{"formula": "monoclinic HfO2", "case": "Pd_Hf, charge -1, spin 1/2, about C1 symmetry, nucleus: O with 3 Hf at 2.07 to 2.18 Å and 1 Pd at 2.24 Å, 2.24 Å from the atom with the most spin", "xc": "HSE06", "oxygen-17 hyperfine interaction tensor eigenvalue closest to zero [MHz]": -56.2, "intermediate-magnitude principal value of the ¹⁷O hyperfine tensor [MHz]": -56.3, "principal component of A(¹⁷O) with the largest absolute value [MHz]": -105, "core contribution to the ¹⁷O Fermi contact term [MHz]": 12.7}
{"formula": "monoclinic ZrO2", "sg": "P2_1/c", "case": "Pt_Zr, charge +1, spin 1/2, about C1 symmetry, nucleus: O with 3 Zr at 2.05 to 2.19 Å, 2.79 Å from the atom with the most spin", "xc": "HSE06", "oxygen-17 hyperfine interaction tensor eigenvalue closest to zero [MHz]": -0.02, "intermediate-magnitude principal value of the ¹⁷O hyperfine tensor [MHz]": -0.23, "principal component of A(¹⁷O) with the largest absolute value [MHz]": -14.8, "core contribution to the ¹⁷O Fermi contact term [MHz]": 4.00}
{"formula": "α-Al2O3", "sg": "R-3c", "case": "Si_Al–Zn_Al, charge -1, spin 1/2, about C1 symmetry, nucleus: O with 1 Si at 1.74 Å and 3 Al at 1.88 to 2.09 Å, 1.74 Å from the atom with the most spin", "xc": "HSE06", "remark": "this charge is never the stable one", "oxygen-17 hyperfine interaction tensor eigenvalue closest to zero [MHz]": -91.6, "intermediate-magnitude principal value of the ¹⁷O hyperfine tensor [MHz]": -92.0, "principal component of A(¹⁷O) with the largest absolute value [MHz]": -115, "core contribution to the ¹⁷O Fermi contact term [MHz]": 4.16}